Simulation summary

G0W0 with the Bethe-Salpeter equation (from r2SCAN) predicts that PbI$_2$ in R3m has a lowest zero-momentum exciton energy E$_X$ (G0W0/BSE) of 3.50 eV and a calculated exciton binding energy included in the optical gap of 0.24 eV.